According to HSE, a Si atom occupying an As lattice site (Si_As) in Sr₂Zn₂As₃ (C2/m) (Wyckoff site 4i, x = 0.11, y = 0, z = 0.96) has a (0/−) thermodynamic transition level above the valence band edge of 0.02 eV and a (0/−) thermodynamic transition level below the conduction band edge of 0.64 eV. According to r2SCAN+rVV10, a (1 1 0)-oriented surface of Sr₄BiPO (I4mm) (terminated by a half-occupied layer of Sr over Sr₂BiPO, from the bulk band edges) has an ionization potential of 2.47 eV. Experimentally, BeO (P63mc) has an electron affinity of 1.5 eV. According to r²SCAN, the (001) surface of BeO (P42/mnm) (ending in BeO over BeO, from the bulk band edges) has an electron affinity (EA) of -0.55 eV. According to r2SCAN with HSE06 band edges, antisite Mo on the Er sublattice (Mo_Er) in ErMoO₄Cl (C2/m) (under the most favorable growth conditions for the defect) has a formation energy at the VBM for charge state +3 of -2.20 eV, a formation energy at the VBM for charge state +2 of -1.61 eV, a formation energy at the VBM for charge state +1 of -0.41 eV, a formation energy at the VBM for charge state 0 of 1.37 eV, a formation energy at the VBM for charge state -1 of 5.33 eV and a formation energy at the VBM for charge state -3 of 13.56 eV. According to r²SCAN, La2Si2O7 (P1) has a ΔH_f of -3.47 eV per atom. At the r2SCAN+U level, a (1 1 0)-oriented surface of Mn₃In₂Sb₃O₁₄ (C2/m) (terminated by a half-occupied layer of O over 2 O, from the bulk band edges) shows an electron affinity (EA) of 5.15 eV. According to r2SCAN+rVV10 with HSE06 band edges, a H vacancy (V_H) in C₃H₄BN₂Cl₃ (P1̄) (2i, frac. coords. 0.45 0.73 0.86, atomic μ fixed by the host's decomposition phases) (remark: further charges may be stable) has a formation energy with the Fermi level at midgap of 2.06 eV. According to r2SCAN+rVV10 with HSE06 band edges, antisite Te on the Cd sublattice (Te_Cd) in Cd₃ZnTe₄ (P4̄3m) (remark: further charges may be stable) has a (2+/+) thermodynamic transition level above the valence band edge of 0.18 eV, a (2+/+) thermodynamic transition level below the conduction band edge of 1.53 eV, a (+/0) thermodynamic transition level above the valence band edge of 0.47 eV, a (+/0) thermodynamic transition level below the conduction band edge of 1.24 eV, a (0/2−) thermodynamic transition level above the valence band edge of 1.35 eV and a (0/2−) thermodynamic transition level below the conduction band edge of 0.36 eV.